Computed values

GaAl₃P₄ (P4̄3m, cubic), palladium dopant on an aluminum site, ordered alloy by r2SCAN (remark: this charge state isn't settled) => distance from the Pd atom to its nearest neighbour, P (charge +1) 2.33 Å, displacement of the Pd atom from the lattice site (charge +1) 0.18 Å, distance from the Pd atom to its nearest neighbour, P (charge 0) 2.38 Å, displacement of the Pd atom from the lattice site (charge 0) 0.01 Å, distance from the Pd atom to its nearest neighbour, P (charge -1) 2.37 Å, displacement of the Pd atom from the lattice site (charge -1) 0.10 Å